Calculated properties

With DFT (r2SCAN), we obtain for monoclinic SbFeO₂F₂ (space group C2/c) (remark: doubtful: two programs disagree under PBEsol) a computed largest gap near EF of 1.240 eV and a computed energy separation between the highest filled and lowest empty states of 1.240 eV. Calculations on a Sb substitutional on Ge (site 3 of 4) in tetragonal ordered Ge₀.₇Si₀.₃ (space group I4̄m2) (1 out of 21) with hybrid DFT (HSE06) (remark: doubtful: the k-mesh, or the interpolation on it, may be too coarse) yield a computed largest gap near EF of 0.881 eV. With r2SCAN+D4, we obtain for B1 ZnO a computed largest gap near EF of 1.611 eV and a computed energy separation between the highest filled and lowest empty states of 1.611 eV. Measurements on ZnO (P63mc) find a band gap of 3.2 eV (300 K). Calculations on a neutral K interstitial in K2NaRhH6 (space group P-3m1) (30-atom cell) with hybrid DFT (HSE06) yield a computed largest gap near EF of 4.119 eV and a computed energy separation between the highest filled and lowest empty states of 0.000 eV. Calculations on Pb substituting for Ge in Ge3Si3N8 (space group P-6) (1 in 6) with WC yield a computed largest gap near EF of 2.269 eV and a computed energy separation between the highest filled and lowest empty states of 2.269 eV. With DD-RSH-CAM, we obtain for a Sb substitutional on P in tetragonal Ag₅PO₄Te (space group P4/nmm) (1 out of 4) a computed largest gap near EF of 1.557 eV and a computed energy separation between the highest filled and lowest empty states of 1.557 eV. Calculations on a W substitutional on Mo (site 1 of 2) in tetragonal LaAgMo₂O₈ (space group I4̄) (with 10% tungsten) with hybrid DFT (HSE06) yield a computed largest gap near EF of 4.315 eV and a computed energy separation between the highest filled and lowest empty states of 4.315 eV. Calculations on an Au substitutional on Hg in trigonal HgZn₂S₂Se (space group P3m1) (1 out of 4) with hybrid DFT (HSE06) (remark: doubtful) yield a computed largest gap near EF of 1.295 eV, a net spin magnetisation per cell of 0.000 Bohr magnetons and a maximum atom-resolved spin moment of 0.000 Bohr magnetons. Calculations on Pt substituting for Si in Mg2SiO4 (space group P-3m1) (1 in 6) with vdW-DF yield a computed largest gap near EF of 2.176 eV and a computed energy separation between the highest filled and lowest empty states of 2.176 eV. As measured, undoped Mg2SiO4 (forsterite, olivine, Pnma) has a band gap of 8.8 eV (approximate). With ωB97X, we obtain for a neutral O-site vacancy (site 1 of 2) in monoclinic AgBO₂ (space group C2/m) (32-atom simulation cell) a computed largest gap near EF of 6.999 eV and a computed energy separation between the highest filled and lowest empty states of 6.999 eV. With DFT (PBEsol), we obtain for a neutral As interstitial in triclinic ordered In₀.₅Al₀.₅As₀.₂₅Sb₀.₇₅ (space group P1) (32-atom simulation cell) (remark: doubtful: the moment doesn't fit the electron count, so bands are partly filled on this k-mesh) a computed largest gap near EF of 0.326 eV and a computed energy separation between the highest filled and lowest empty states of 0.000 eV. With DD-r2SCANH, we obtain for an In substitutional on C (site 3 of 3) in hexagonal Ag₂CO₃ (space group P6̄) (1 out of 6) (remark: doubtful: the k-mesh, or the interpolation on it, may be too coarse) a computed largest gap near EF of 1.418 eV. In experiments on undoped Ag2CO3 (monoclinic, P21/m), the band gap is 2.5 eV. With hybrid DFT (HSE06), we obtain for a W substitutional on Ta in monoclinic LaTaO₄ (1 out of 4) a computed largest gap near EF of 2.930 eV, a computed energy separation between the highest filled and lowest empty states of 1.061 eV, a net spin magnetisation per cell of 1 Bohr magnetons and a maximum atom-resolved spin moment of 0.728 Bohr magnetons. Calculations on MgB4 (space group Pnma) with hybrid DFT (HSE06) yield a computed largest gap near EF of 0.702 eV and a computed energy separation between the highest filled and lowest empty states of 0.702 eV. Calculations on a N substitutional on O (site 4 of 4) in hexagonal GdInO₃ (space group P6₃cm) (1 out of 18) with DFT (PBEsol) (remark: doubtful) yield a computed largest gap near EF of 1.081 eV and a computed energy separation between the highest filled and lowest empty states of 0.335 eV. With DD-r2SCANH, we obtain for a neutral Zn antisite on the Mg site (site 3 of 3) in trigonal ordered Mg₀.₃₇₅Cd₀.₂₅Zn₀.₃₇₅O (space group P3m1) (48-atom simulation cell) a computed largest gap near EF of 3.123 eV and a computed energy separation between the highest filled and lowest empty states of 3.123 eV. With DFT (PBEsol), we obtain for a neutral In antisite on the Sc site (site 2 of 4) in orthorhombic ordered Sc₀.₆₂₅In₀.₃₇₅N (space group Fmm2) (48-atom simulation cell) a computed largest gap near EF of 1.465 eV and a computed energy separation between the highest filled and lowest empty states of 1.465 eV. With hybrid DFT (HSE06), we obtain for SrCaO2 (space group P4/mmm) a computed largest gap near EF of 4.937 eV and a computed energy separation between the highest filled and lowest empty states of 4.937 eV. Calculations on a Hg substitutional on Ga (site 3 of 5) in trigonal ordered In₀.₃₇₅Ga₀.₆₂₅Te₀.₁₂₅Se₀.₈₇₅ (space group P3m1) (1 out of 15) with HSE06+D3(BJ) (remark: doubtful) yield a computed largest gap near EF of 0.819 eV, a net spin magnetisation per cell of 0.000 Bohr magnetons and a maximum atom-resolved spin moment of 0.000 Bohr magnetons. With hybrid DFT (HSE06), we obtain for a Zn substitutional on Ge in scheelite ZrGeO₄ (1 out of 4) a computed largest gap near EF of 4.365 eV, a computed energy separation between the highest filled and lowest empty states of 0.133 eV, a net spin magnetisation per cell of 2 Bohr magnetons and a maximum atom-resolved spin moment of 0.554 Bohr magnetons. Calculations on monoclinic InGa₅P₄As₂ (space group Cm) with DFT (r2SCAN) yield a computed largest gap near EF of 1.303 eV and a computed energy separation between the highest filled and lowest empty states of 1.303 eV. With HISS, we obtain for a neutral Ti-site vacancy in cubic Ba₂TiSnO₆ (space group Fm3̄m) (40-atom simulation cell) a computed largest gap near EF of 3.989 eV, a computed energy separation between the highest filled and lowest empty states of 0.000 eV, a net spin magnetisation per cell of 4 Bohr magnetons and a maximum atom-resolved spin moment of 0.475 Bohr magnetons. Calculations on a neutral Ga-site vacancy (site 1 of 5) in trigonal Ga₅AlP₅As (space group P3m1) (48-atom simulation cell) with hybrid DFT (HSE06) (remark: doubtful: the moment doesn't fit the electron count, so bands are partly filled on this k-mesh) yield a computed largest gap near EF of 0.928 eV, a computed energy separation between the highest filled and lowest empty states of 0.000 eV, a net spin magnetisation per cell of 2 Bohr magnetons and a maximum atom-resolved spin moment of 0.294 Bohr magnetons. With PBEsol+U, we obtain for Pb substituting for Si in LiScNiSi (space group F-43m) (1 in 8) a computed largest gap near EF of 0.401 eV and a computed energy separation between the highest filled and lowest empty states of 0.401 eV.